Simulation summary

4H-SiC, Cl–Al complex (Cl(C)–Al(Si)), 4H polytype, charge +2, on the Si site with 4 C at 1.88 to 1.89 Å and the C site with 4 Si at 1.89 Å, atom: Cl with 3 Si at 2.27 Å and 1 Al at 2.38 Å, part of the defect by PBEsol ΔSCF on r2SCAN geometries (remark: such values missed their lab check, which had only other elements) -> ΔE_B(Cl 2p) relative to Cl_C (q = +3) -0.38 eV
cadmium telluride (CdTe), P–Cl complex (P(Te)–Cl(Te)), charge 0, atom: Cl with 3 Cd at 2.77 to 2.81 Å, part of the defect by HSE06 ΔSCF on r2SCAN geometries (remark: such values missed their lab check, which had only other elements) -> ΔE_B(Cl 2p) relative to Cl_Te (q = +1) -0.26 eV
baddeleyite (ZrO2), Cl–Ca complex (Cl(O)–Ca(Zr)), charge -1, on the O site with 3 Zr at 2.05 to 2.16 Å, atom: Cl with 4 Zr at 2.43 to 3.25 Å, 9 O at 2.62 to 3.03 Å and 1 Ca at 2.66 Å, part of the defect by HSE06 ΔSCF on r2SCAN geometries (remark: such values missed their lab check, which had only other elements) -> ΔE_B(Cl 2p) relative to Cl_O (q = +1) -0.62 eV